{"formula": "lithium nitride hydride (Li4NH)", "sg": "I4_1/a, No. 88", "xc": "LDA", "remark": "doubtful: it includes the strain energy of another functional's geometry", "ΔEf [eV per atom]": -0.6}
{"formula": "Ag3AuInY", "sg": "R3m, No. 160", "xc": "LDA", "ΔEf [eV per atom]": -0.4}
{"formula": "BaSrZr2O6", "sg": "I4mm", "xc": "GGA-PBE", "ΔEf [eV per atom]": -3.3}
{"formula": "Ga6AsP4N", "sg": "P1", "xc": "PBEsol+D3", "ΔEf [eV per atom]": -0.4}
{"formula": "Mg2Ag4SiGeTe8", "sg": "C2", "xc": "GGA-PBE", "remark": "doubtful: it includes the strain energy of another functional's geometry", "ΔEf [eV per atom]": -0.3}
{"formula": "ordered Al1.5Ga0.5NP", "sg": "Pm, No. 6", "xc": "GGA-PBEsol", "ΔEf [eV per atom]": -0.6}
{"formula": "CoNi2Cu3", "sg": "P3m1", "xc": "BLYP", "remark": "doubtful: it includes the strain energy of another functional's geometry", "ΔEf [eV per atom]": 0.1}
{"formula": "AgCl6CsInK", "sg": "F-43m, No. 216", "xc": "GGA-PBE", "remark": "doubtful: it includes the strain energy of another functional's geometry", "ΔEf [eV per atom]": -1.4}
{"formula": "CN3Ti8", "sg": "C222, No. 21", "xc": "AM05", "remark": "doubtful: it includes the strain energy of another functional's geometry", "ΔEf [eV per atom]": -1.3}
{"formula": "Cl2InTe2Y", "sg": "Pc, No. 7", "case": "ultrathin sheet, 1 ML", "xc": "LDA", "remark": "doubtful: it includes the strain energy of another functional's geometry", "ΔEf [eV per atom]": -1.3}
{"formula": "IrPdSi2", "sg": "Pmn21", "xc": "GGA-PBEsol", "ΔEf [eV per atom]": -0.7}
{"formula": "copper disulfide (CuS2)", "sg": "Pa-3, No. 205", "xc": "LDA", "ΔEf [eV per atom]": -0.4}